Simulation summary

crystal & symmetry & system & functional & remark & result \\
\hline
third transition state in the aqueous cleavage of the Si-O bond of Si(NH2)2(OH)-OSiH3 (a cluster model of silicon oxynitride) by acid hydrolysis with H3O⁺ & - & 3 further explicit waters, etchant at 1 mol/L, associative path; at this point: 2 H transfers & B3LYP-D4/C-PCM & - & Si–O distance to the leaving group 1.663 Å; imaginary frequency magnitude 515 cm⁻¹ \\
normal spinel MgAl$_{2}$O$_{4}$ & - & substitutional La impurity at the Al site & DD-RSH-CAM & the carriers may be the host's own & free-to-bound emission linewidth at 300 K (electron capture in charge state +1) 0.78 eV \\
gaseous WO3 & - & 10 Pa in 100 Pa of N2 & unimolecular rate theory on ωB97M(2)//PBE0-D3(BJ) & the same calculation in ωB97M-V missed its lab check on main-group rates; the fastest channel needs a change of spin, so may be far slower & common logarithm of the upper bound to the total one-step unimolecular thermal decomposition rate in s⁻¹ at 100 °C -68.8; common logarithm of the upper bound to the total one-step unimolecular thermal decomposition rate in s⁻¹ at 200 °C -51.5; common logarithm of the upper bound to the total one-step unimolecular thermal decomposition rate in s⁻¹ at 300 °C -40.3; common logarithm of the upper bound to the total one-step unimolecular thermal decomposition rate in s⁻¹ at 400 °C -32.4 \\
Ru & Fm-3m & Li on Ru's site at the intrinsic stacking fault on (111), relative to its site in the bulk & PBEsol on rescaled r²SCAN geometries (VASP) & not checked against measurements & E$_{seg}$ (hexagonal stacking, 1.1 Å from the fault midplane) 0.172 eV; relative energy of the site with local cubic stacking at a distance of 3.2 Å from the middle of the fault -0.001 eV; relative energy of the site with local cubic stacking at a distance of 5.4 Å from the middle of the fault -0.099 eV \\
surface-bound CH$_{3}$CH(CH$_{3}$)NCHCNC(CH$_{2}$)CH$_{3}$ on silicon-terminated NiSi$_{2}$(111) & - & - & rev-vdW-DF2 & - & shortest C–Si bond length between adsorbate and surface 1.93 Å; shortest C–Ni bond length between adsorbate and surface 2.21 Å; shortest N–Si bond length between adsorbate and surface 1.82 Å; longest C-C bond length in the adsorbate 1.53 Å; maximum C-N bond length within the adsorbate 1.49 Å \\
non-crystalline In–Ga–Zn oxide with [In]:[Ga]:[Zn] = 5:1:3 & - & O atom (bonded to 3 In; 3.19 Å from the defect) at interstitial H (charge -1; as a hydroxyl; nearest metals Zn at 2.4 Å, Ga at 2.5 Å, In at 2.6 Å, In at 2.7 Å and In at 2.8 Å) & LAK on r²SCAN geometries & such values missed their lab check; a learned potential made the glass; metals trap two of the electrons, and in HSE06 such forms are almost never as stable as charge +1 & ¹⁷O quadrupolar coupling constant C_Q 4.97 MHz \\
gas-phase ion-pair formation e⁻ + MoCp(OMe) → Mo(OMe)⁺ + Cp⁻ + e⁻ & - & - & B2GP-PLYP-D3(BJ)//ωB97X-D3(BJ) & not checked against measurements & thermodynamic energy threshold E$_{thr}$ at 0 K 9.67 eV \\
rutile TiO$_{2}$ codoped with 1 Al_Ti and 1 Ta_Ti per 16 f.u. & - & lowest arrangement found, stress-free, space group Fmmm, the ideal rutile cell's axes a ≤ b, single domain at 0 K and fixed strain & r²SCAN+rVV10 with PBEsol's Born charges and ε∞ & this method missed its lab check; undoped rutile TiO2 comes out much too soft & effective k value along c over ±1 MV/cm 213; induced polarisation along the c axis at 1 MV/cm 18.79 μC/cm2; stored energy density ∫E dP from 0 to 1 MV/cm along c 8.69 J/cm³ \\
4H-SiC (P63mc) with Ge on 6.25% of the Si sites (3.0×10²¹ cm⁻³) & - & periodic array of neutral dopants, site beside 4 C (hexagonal), at the undoped r2SCAN lattice, site symmetry 3m, no spin-orbit coupling & TASK on r²SCAN geometries & not checked against measurements; another form is close in energy, and other methods may prefer it & ratio of doped to pristine conduction band velocity where E$_{F}$ would lie with one electron per dopant, corrected for the array's zone folding 0.97; fraction of spectral weight remaining in the unfolded conduction band at the one-electron-per-dopant filling level 98 %; Ge contribution to the conduction band at the energy reached by filling it with one electron per dopant 3.2 %; contribution of the replaced host atom to the conduction band before doping, at the Fermi level for one electron per dopant 4.6 % \\
bixbyite In$_{2}$O$_{3}$ & Ia$\bar{3}$, #206 & substitutional C impurity at the O site, charge state -1, 1 unpaired electron, free-carrier scattering neglected & r²SCAN + T-matrix and Boltzmann transport & this method missed its lab check on dopants that give free carriers; the defect's scattering is probably a little low; leaves out scattering by the defect's spin or reorientation; the change in the bonds probably reaches beyond the atoms calculated & defect density threshold for 10% suppression of κ$_{ph}$ at T = 300 K 9.7e+19 cm^-3 \\
zinc-blende SiGe & F-43m & Co on Si's site, an ordered alloy, in its lowest form at each charge & DD-r²SCAN & not checked against measurements & relaxation volume for q = -2, E$_{F}$ at the VBM 0.8 Å3; relaxation volume at charge -2, Fermi level at the bottom of the conduction band 6.1 Å3; sensitivity of the defect formation energy to biaxial tensile strain in the (001) plane, charge state -2, electron chemical potential at the VBM -5 meV/%; rate of change of formation energy with axial tensile strain, stress applied along [110] only, charge -2, electron chemical potential at the valence band maximum -3 meV/% \\
amorphous In-Ga-Zn oxide (In:Ga:Zn = 5:1:6) & - & Zn atom (bonded to 4 O; 3.50 Å from the defect) at an O vacancy holding two H (charge 0; as two H on metals; the missing O was bonded to 2 In and 1 Ga; nearest metals Ga at 1.8 Å, In at 2.1 Å, Zn at 3.0 Å, In at 3.2 Å and Zn at 3.4 Å) & r2SCAN meta-GGA & not checked against measurements; a learned potential made the glass; includes a lasting rearrangement of the glass; with the core hole its sign may differ & initial-state Zn 1s binding energy relative to the average for zinc in the defect-free film 0.12 eV; Zn 1s binding energy shift in the initial-state approximation, relative to the same atom without the defect -0.15 eV \\
free pair of neutral zinc and xenon atoms & - & lowest electronic state found, head-on collision, vs. center-of-mass energy & scalar-relativistic CCSD(T) & not checked against measurements & classical turning point at 1 eV 2.608 Å; classical turning point at 3 eV 2.183 Å; classical turning point at 10 eV 1.771 Å; classical turning point at 30 eV 1.448 Å; classical turning point at 100 eV 1.134 Å; classical turning point at 300 eV 0.892 Å \\
(0001) face of beta-Si$_{3}$N$_{4}$ carrying 6.0 NH$_{2}$ sites and 6.0 NH sites per nm² & - & band of the rock of NH2 bonded to Si (the lower in wavenumber of 2 such; 2 modes per cell) at the reacting site after the step N-H* + MoCl5 → N-MoCl4* + HCl, A$_{cell}$ = 1.5 nm² & r²SCAN+rVV10 & such values missed their lab check in r2SCAN+rVV10; the product may have lower forms; less sure, as it couples to atoms that were held & intensity-weighted centroid of the harmonic frequencies 791 cm⁻¹; harmonic vibrational frequency upon H-to-D isotopic substitution 609 cm⁻¹ \\
the reaction SiHCH3* → SiCH3* + H* on Si-terminated hexagonal MoSi2(10-11) & - & - & r²SCAN+rVV10//rev-vdW-DF2 & the same calculation in rev-vdW-DF2 missed its lab check; no saddle was found on the path & energy of the highest point on the proposed path relative to the adsorbed reactant 0.01 eV \\
amorphous HfO$_{2}$ surface with 6.7 OH groups per nm² & - & band of the bend of OH bonded to Hf (mixed with the bend of OH bonded to two Hf; the lower in wavenumber of 2 such; one mode per cell), A$_{cell}$ = 1.2 nm² & r²SCAN+rVV10 & one small patch, and a learned potential made the glass & participation of the named motion in the band 53 % \\
a-InGaZnO$_{4}$ (cooling rate 270 K/ps) & - & O atom (bonded to 1 In, 1 Ga and 1 Zn; 3.12 Å from the defect) at interstitial H (charge +1; as a hydroxyl; nearest metals Ga at 2.4 Å, Zn at 2.4 Å, Zn at 2.6 Å, Zn at 2.9 Å and Zn at 3.2 Å) & LAK on r²SCAN geometries & such values missed their lab check; a learned potential made the glass & ¹⁷O quadrupolar coupling constant C_Q -4.96 MHz \\
Zn-substituted Rh(111) with 25% Zn in the first atomic layer & - & - & RPBE & the added element's arrangement is assumed & workfunction 4.78 eV \\
Zr4Al3 & P6/mmm & interstitial O & PBEsol + defect scattering theory & not checked against measurements & direction-averaged residual resistivity per atomic percent in the dilute limit 19.5 μΩ cm per at.% \\
conversion of adsorbed NbCl$_{5}$ and adsorbed SiH$_{3}$ into adsorbed NbCl$_{4}$ and adsorbed SiH$_{3}$Cl on Si-terminated NbSi$_{2}$(10$\bar{1}$2) & - & - & r²SCAN+rVV10//rev-vdW-DF2 & the same calculation in rev-vdW-DF2 missed its lab check; only an estimate, as no saddle converged; further bonds break past the saddle & transition-state energy relative to the separately adsorbed reactants 1.58 eV \\
Gd-doped wurtzite AlN with Gd on 16.7% of cation sites & - & (0001) film, ε$_{xx}$ = ε$_{yy}$ = +3%, single SQS cell (Al$_{40}$Gd$_{8}$N$_{48}$), single ferroelectric domain & DFT-LDA & not checked against measurements & e33 2.42 C/m²; e31 -0.62 C/m²; e15 -0.23 C/m²; clamped-film piezoelectric coefficient e$_{31}$,f -1.77 C/m² \\
near-interfacial nitrogen vacancy in the Si$_{3}$N$_{4}$/Si(001) system & - & a-Si$_{3}$N$_{4}$, 0.3 Å from interface 1, 3-Si-bonded site, E$_{F}$ at Si VBM, chemical potential from the N$_{2}$ molecule & r2SCAN meta-GGA & one site in one model; a nearby site is lower; a lower state of another sort isn't counted; not checked against measurements & defect formation energy in charge state +1 3.40 eV \\
gas-phase reaction La(OEt)3 → La(OH)(OEt)2 + C2H4 & - & - & ωB97M(2)//PBE0-D3(BJ) & not checked against measurements & ΔH_298K for the reaction 59.5 kJ mol⁻¹ \\
ceria (CeO2) & Fm-3m & Ga on Ce's site & r2SCAN meta-GGA & - & number of unpaired electrons in the +3 charge state 0.0; number of unpaired electrons in the +2 charge state 1; number of unpaired electrons in the +1 charge state 0.0; number of unpaired electrons in the -1 charge state 0.0; Ga local moment for q = +2 (PAW sphere) -0.01 Bohr magnetons \\